Simulation summary

In-Ga-Zn oxide (amorphous, 2:1:3 metal atomic ratio), O atom (neighbours Zn at 1.93 Å (which has 4 O), Zn at 2.01 Å (3 O), Zn at 2.07 Å (4 O), In at 2.21 Å (6 O); 3.2 Å from the defect) at interstitial H (charge -1; as H on metal; nearest metals Zn at 1.7 Å, Zn at 1.9 Å, Zn at 2.5 Å, Zn at 2.8 Å and Zn at 3.1 Å)
functional: r2SCAN ΔSCF
remark: not checked against measurements; a learned potential made the glass; usually not the lowest form at this charge; includes a lasting rearrangement of the glass; without the cell's charged background, about 0.2 eV higher per unit of positive charge
core-level O 1s binding-energy shift (relative to its element's mean in the defect-free film): -0.10 eV

cubic Y2O3 in Ia-3, Si on Y's site next to interstitial H, charge +2, on the Y site with 6 O at 2.25 to 2.33 Å, atom: O with 1 H at 0.99 Å, 3 Y at 2.26 to 2.31 Å and 1 O at 2.58 Å, 1.0 Å from the defect
functional: PBEsol ΔSCF on r2SCAN geometries
remark: such values missed their lab check
core-level O 1s binding-energy shift (relative to the perfect crystal): 2.35 eV

pristine Mo(110), O atom (bonded to H and P; one of 2 alike) of intact adsorbed BuPO3H2, coverage 0.65 per nm²
functional: RPBE ΔSCF on r2SCAN+rVV10 geometries
remark: not checked against measurements
core-level O 1s binding-energy shift (relative to O bonded to H and P in gaseous BuPO3H2, after adding the adsorbate-free surface's work function): -1.69 eV

Si4O5N2 film on the Si(001) substrate, O atom (bonded to 2 Si at 1.61 to 1.63 Å with an angle of 158°; 2.5 Å from the defect's centre; 0.6 Å into the amorphous Si4O5N2 from the interface) at a regular Si-Si bond with added F (charge +1; 0.9 Å into the Si from the interface) in a stack
functional: PBEsol ΔSCF on HSE06 geometries
remark: atoms' shifts narrowly missed their lab check; one small model of the interface
core-level O 1s binding-energy shift (relative to the mean line inside the amorphous Si4O5N2 without the defect): -0.14 eV
initial-state part of the O 1s shift (relative to the mean line inside the amorphous Si4O5N2 without the defect): 0.63 eV
final-state (screening) part of the O 1s shift (relative to the mean line inside the amorphous Si4O5N2 without the defect): -0.77 eV

amorphous SiO2 with 4.1 OH per nm², O atom (in C3H7O2V; bonded to C and V; accepting an H bond from O) of the adsorbed product of the step O-H* + O-VO(OiPr)2* → (O)2VO(OiPr)* + iPrOH (earlier: VO(OiPr)3 binds at O-H and loses OiPr as iPrOH), coverage 0.69 per nm²
functional: r2SCAN ΔSCF on r2SCAN+rVV10 geometries
remark: not checked against measurements; one small patch, and a learned potential made the glass; the surface is metastable, as it has a lower form; the product may have lower forms
core-level O 1s binding-energy shift (relative to O bonded to C and V in gaseous VO(OiPr)3): 1.17 eV
initial-state part of the O 1s shift (relative to O bonded to C and V in gaseous VO(OiPr)3): 1.82 eV
final-state (screening) part of the O 1s shift (relative to O bonded to C and V in gaseous VO(OiPr)3): -0.65 eV

amorphous InGaZnO4 with a low mass density of 4.75 g cm⁻³, O atom (neighbours Ga at 1.86 Å (which has 4 O), In at 2.11 Å (5 O), In at 2.11 Å (5 O); 2.7 Å from the defect) at an O vacancy holding two H (charge 0; as two H on metals; the missing O was bonded to 2 In, 1 Ga and 1 Zn; nearest metals In at 2.0 Å, Ga at 2.3 Å, Zn at 2.6 Å, In at 2.6 Å and Zn at 3.5 Å)
functional: LAK ΔSCF on r2SCAN geometries
remark: not checked against measurements; a learned potential made the glass; includes a lasting rearrangement of the glass
core-level O 1s binding-energy shift (relative to its element's mean in the defect-free film): 0.18 eV

monoclinic HfO2(001) between Ti3AlC(001) electrodes, O atom (bonded to 3 Hf at 2.00 to 2.14 Å; 2.7 Å from the defect's centre; 4.3 Å into the monoclinic HfO2(001) from the electrode's outer plane) at Mg on Hf's site (2.9 Å into the monoclinic HfO2(001) from the electrode's outer plane) in a stack
functional: r2SCAN ΔSCF
remark: atoms' shifts narrowly missed their lab check; one small model of the interface; the stack's own moments are left out; the shift's zero is unsure by a few tenths of an eV
core-level O 1s binding-energy shift (relative to the mean line 3 to 5.5 Å from the metal in the monoclinic HfO2(001) without the defect): -0.40 eV

Al2O3 film on (0001)-oriented 4H-SiC, O atom (bonded to 1 Si at 1.70 Å and 2 Al at 1.90 to 1.96 Å; 2.7 Å from the defect's centre; 0.8 Å into the amorphous Al2O3 from the interface at the Si face (0001) of 4H-SiC) at interstitial H (charge -1; 2.8 Å into the amorphous Al2O3 from the interface at the Si face (0001) of 4H-SiC) in a stack
functional: r2SCAN ΔSCF on HSE06 geometries
remark: atoms' shifts narrowly missed their lab check; one small model of the interface; includes a wider rearrangement of the stack; atoms move off their sites
core-level O 1s binding-energy shift (relative to the mean line inside the amorphous Al2O3 without the defect): -0.60 eV